First-principles data

[r2SCAN meta-GGA] Zr2AgAuZn2 in P-6m2, P = 7.5 GPa: minimum optical phonon frequency ω_min at the Γ point (imaginary modes negative) = 87.99 1/cm